a B monomer on Ru(10-10) was studied in transition-state theory on PBEsol (remark: the same calculation in r2SCAN+rVV10 missed its lab check on barriers), where its adatom hop rate per path along the easy diffusion direction at 25 °C equals 0.14 s⁻¹, its adatom hop rate per path along the easy diffusion direction at 100 °C equals 82 s⁻¹, its adatom hop rate per path along the easy diffusion direction at 250 °C equals 120000 s⁻¹ and its adatom hop rate per path along the easy diffusion direction at 400 °C equals 6.8e+06 s⁻¹.
A C atom (bonded to 3 H and N; one of 4 alike) of intact adsorbed SiMe2(NMe2)2 on clean α-Al2O3(0001) (surface coverage 0.73 nm⁻²) was studied in PBEsol ΔSCF on r2SCAN+rVV10 geometries (remark: not checked against measurements; at best metastable, as a reacted form is lower), where its C 1s binding energy shift relative to C bonded to 3 H and one N in gas-phase SiMe2(NMe2)2 equals 0.33 eV.
Tc on C's site in C (Fd-3m) (net spin 2 μB at charge +1 and 1 μB at charge 0) was studied in HSE06 (remark: such values missed their lab check), where its reorganization energy in charge state +1, from the optimized geometry of charge state 0 equals 0.04 eV, its HR factor, q = +1, starting at the q = 0 geometry equals 0.40, its energy of the effective phonon mode at charge +1, 1D configuration coordinate for the +1/0 transition equals 95 meV, its reorganization energy in charge state 0, from the optimized geometry of charge state +1 equals 0.04 eV, its HR factor, q = 0, starting at the q = +1 geometry equals 0.40 and its energy of the effective phonon mode at charge 0, 1D configuration coordinate for the +1/0 transition equals 96 meV.
The Cr_Ti defect in tetragonal STO (#140) (charge -1, spin 3/2, about C1 symmetry, nucleus: Ti with 6 O at 1.91 to 2.02 Å, 3.88 Å from the atom with the most spin, mean of 3 alike) was studied in r2SCAN on HSE06 geometries (remark: some of the distortion may be the host's own; its structure isn't quite that of the measured centre), where its spin-up minus spin-down electron count in the atom's Voronoi cell equals 0.019 electrons.
Within PBE0-D3(BJ)/SMD//B3LYP-D4 with no outer waters, the binding of C2H8N2 to [In(C2H8N2)2(H2O)2]³⁺ in water to give [In(C2H8N2)3]³⁺ and 2 H2O (ligand, in any protonation state: ethylenediamine) (remark: the same calculation in ωB97M-V/SMD missed its lab check; the method's mean absolute error on like measurements is 10.0 log units) is found to have a log₁₀ K_bind (25 °C) of 14.1.
the reaction [Pb(C6H4O2)(H2O)2] + C6H4O2²⁻ ⇌ [Pb(C6H4O2)2]²⁻ + 2 H2O in aqueous solution (ligand, in any protonation state: catecholate) was studied in LC-ωPBE-D3(BJ)/SMD//B3LYP-D4 with no outer waters (remark: the same calculation in ωB97M-V/SMD missed its lab check; the method's mean absolute error on like measurements is 10.4 log units), where its log₁₀ K_bind (25 °C) equals 14.1.
Within TASK, V_S + H near the interface of amorphous HfO2 on single-layer WS2 (within 1L WS2, 1.5 Å away from interface no. 1) (remark: one site in one model; shallow levels aren't counted; the passivant doesn't stay bonded at the defect; its depth differs with its charge) is found to have a most stable charge state for EF at the valence band maximum of monolayer WS2 of 1 e and an equilibrium charge state (EF at the 1L-WS2 CBM) of 0.00 e.
A Ga atom (neighbours O at 1.77, 1.82 and 1.92 Å; nearest metal In at 2.65 Å; 3.15 Å from the defect) with the most spin in its sphere at an O vacancy holding one H (charge 0; as H on metal; the missing O was bonded to 1 In and 2 Zn; nearest metals Zn at 1.7 Å, Zn at 2.0 Å, In at 2.3 Å, Zn at 3.0 Å and Zn at 3.1 Å) in In-Ga-Zn oxide (amorphous, 1:1:2 metal atomic ratio) was studied in r2SCAN (remark: a learned potential made the glass; this form is never the stable one in HSE06), where its s-projected atomic spin population (PAW sphere) equals 0.063 electrons, its p spin population ρp inside the atom's PAW sphere equals 0.098 electrons and its local d spin magnetization in the PAW sphere equals 0.015 electrons.
Within one-shot HSE06 on r2SCAN+rVV10 orbitals and geometries, a Pca2_1 Hf0.5Zr0.5O2 (111) slab in vacuum (3 cation layers) (polar along c, Hf and Zr ordered in alternate layers, positive face with 4 adsorbed H2O minus 1 H⁺, negative face with 4 adsorbed H2O plus 1 H⁺, all per 45 Å²) (remark: not checked against measurements) is found to have an energy above the monoclinic bulk (space group P21/c), with H2O referenced to the free molecule at 0 K of -28.1 meV per cation.
An O atom (bonded to 3 In; 2.91 Å from the defect) at an O vacancy with one H 2.2 Å away (charge -1; as H on metal; the missing O was bonded to 3 In and 1 Ga; the metals nearest to the vacant site are Ga at 1.6 Å, In at 2.2 Å, In at 2.5 Å, In at 2.5 Å and Ga at 3.4 Å) in In-Ga-Zn oxide (amorphous, 2:1:2 metal atomic ratio) was studied in LAK on r2SCAN geometries (remark: such values missed their lab check; a learned potential made the glass; it may ionize in a larger cell; metals trap two of the electrons, and in HSE06 such forms are almost never as stable as charge +1), where its C_Q(¹⁷O) equals 5.54 MHz.
The In_Si defect in cubic ruthenium monosilicide (RuSi) (#221) was studied in r2SCAN (remark: not checked against measurements), where its dissolution energy of In with elemental bulk In and Si as reference states equals 1.86 eV.
Within r2SCAN+rVV10, initially unpassivated molybdenum (211) surface with nitrogen adsorbed to an areal density of 6.2 atoms/nm² (surface unit cell of 0.97 nm²) (remark: r2SCAN+rVV10's magnetism here may be an artefact) is found to have a mean Bader charge of added N bonded to 3 Mo of -1.28 e and a d(N-Mo), mean for added N bonded to 3 Mo of 1.981 Å.